Computed values

* hexagonal CaHSBr in P63mc, (11-20) facet, t_film = 10.8 Å: r2SCAN E_surf 0.36 J m⁻²
* monoclinic TaTiO4 in P2/c: MACE-MPA-0 (machine-learned potential) (remark: without LO-TO splitting) maximum zone-center phonon frequency (no LO-TO splitting) 610 cm⁻¹
* Ni5Fe4, (100) thin film, ~11 Å slab cut parallel to {110} of the cubic parent structure, with Mn occupying the outermost Fe sites: PBEsol workfunction 4.39 eV
* monoclinic trisodium hexafluoroferrate, neutral vacant fluorine site (site 1 of 3), supercell size: 40 atoms: r2SCAN total spin moment m_s of the cell 19 Bohr magnetons, largest single-site spin moment (m_max) 4.108 Bohr magnetons
* hcp metallic silver in P63/mmc, substitutional lead atom, 1 of 36 replaced: optB88-vdW density of states within about 0.4 eV of the Fermi energy 0.255 states/eV per atom
* triclinic MnI4 in P-1, vanadium-for-manganese substitution, 1 of 6 replaced: rVV10 (remark: doubtful: the moment doesn't fit the electron count, so bands are partly filled on this k-mesh) total spin moment m_s of the cell 16.25 Bohr magnetons, largest single-site spin moment (m_max) 3.191 Bohr magnetons
* tetragonal Pd5ZrAs in P4/mmm, neutral zirconium self-interstitial, 28-atom simulation cell, with respect to the elemental phases: PBEsol E_form 1.67 eV
* monoclinic CrNa2F4 in P21/c: LDA calculated largest energy gap near the Fermi level 0.934 eV, calculated ε(lowest unoccupied) − ε(highest occupied) 0.934 eV
* Ca4Ir in Pm-3m, neutral Ca vacancy (2-fold site), 40-atom cell, Ca-rich: mBEEF (remark: doubtful: it includes the strain energy of another functional's geometry) E_form -0.23 eV
* C15 Co2Nb in Fd-3m, beryllium-for-cobalt substitution, 1 of 16 replaced: rev-vdW-DF2 (remark: doubtful: it includes the strain energy of another functional's geometry) ΔE_sub -0.47 eV
* tetragonal Nb3B2 in P4/mbm, (101) facet, t_film = 5.8 Å: r2SCAN+SOC calculated bandgap energy 0.00 eV; vs measured: bulk Nb3B2 (P4/mbm): band gap = 0 eV (metallic, no gap)
* calcium fluorotitanate (CaTiF6), (001) thin film, approximately 8 Å thick, with Cl on the outermost F sites: PBEsol mean NN distance 1.971 Å, z_max − z_min of the atomic positions 8.956 Å, distance from a substituted site to the nearest host atom in the film 2.223 Å
* triclinic Ti3Te5 in P-1, sulfur-for-tellurium substitution (site 4 of 5), 1 of 20 replaced: r2SCAN+SOC density of states within about 0.4 eV of the Fermi energy 0.679 states/eV per atom
* tetragonal CuNi2Hf in I4/mmm, (100) facet, t_film = 5.6 Å: PBEsol E_surf 2.36 J m⁻²
* tetragonal SnNi2La2 in P4/mbm: PET-OMat-S (machine-learned potential) bulk modulus K 67 GPa
* tetragonal Ga2In4PdLa in P4/mmm, cadmium-for-indium substitution, 1 of 16 replaced: LDA density of states within about 0.4 eV of the Fermi energy 0.327 states/eV per atom